## cubic ordered HgTe0.75Se0.25 (P-43m)
GGA-PBEsol results
lattice parameter along the a axis: 6.426 angstrom
ρ_calc: 7.910 g cm⁻³
mean nearest-neighbor separation: 2.741 angstrom

## tetragonal LuNiCuAs (I4_1/amd)
GGA-PBE results
lattice parameter along the a axis: 3.898 angstrom
length of lattice vector c: 33.67 angstrom

## trigonal TaNbC (P3m1)
r²SCAN results
lattice parameter along the a axis: 3.123 angstrom
length of lattice vector c: 14.89 angstrom
ρ_calc: 11.32 g cm⁻³
mean nearest-neighbor separation: 2.192 angstrom
minimum first-shell coordination distance d_min of Nb: 2.201 angstrom
maximum first-shell bond length around niobium: 2.202 angstrom

## Sc5GaN6 (P4/mmm), +1% biaxial strain in the (001) plane
GGA-PBEsol results
lattice parameter along the a axis: 3.178 angstrom
length of lattice vector c: 13.20 angstrom
ρ_calc: 4.716 g cm⁻³
mean nearest-neighbor separation: 2.179 angstrom
minimum first-shell coordination distance d_min of N: 2.126 angstrom
maximum first-shell bond length around nitrogen: 2.247 angstrom

## orthorhombic RbPbI2Br (Pmmm), at 4 gigapascals
LDA results
lattice parameter along the a axis: 3.968 angstrom
length of lattice vector b: 5.472 angstrom
length of lattice vector c: 8.056 angstrom
ρ_calc: 5.946 g cm⁻³
mean nearest-neighbor separation: 3.080 angstrom
minimum first-shell coordination distance d_min of Rb: 3.773 angstrom

## monoclinic Fe2NiPtB4 (Pm), (001) plane strained biaxially by -1%
GGA-PBEsol results
lattice parameter along the a axis: 3.933 angstrom
length of lattice vector b: 3.081 angstrom
length of lattice vector c: 5.527 angstrom
ρ_calc: 10.13 g cm⁻³
mean nearest-neighbor separation: 1.961 angstrom
minimum first-shell coordination distance d_min of B: 1.819 angstrom

## CrFeSb8 (C2/c)
GGA-PBE results
lattice parameter along the a axis: 6.322 angstrom
length of lattice vector b: 12.68 angstrom
length of lattice vector c: 13.52 angstrom
angle between the a and c axes of the conventional cell: 93.50 deg

## trigonal Cd3Se2Te (P3m1), +1.5% [0001] uniaxial strain
GGA-PBEsol results
lattice parameter along the a axis: 4.382 angstrom
length of lattice vector c: 10.95 angstrom
ρ_calc: 5.682 g cm⁻³
mean nearest-neighbor separation: 2.671 angstrom
minimum first-shell coordination distance d_min of Se: 2.638 angstrom
maximum first-shell bond length around selenium: 2.670 angstrom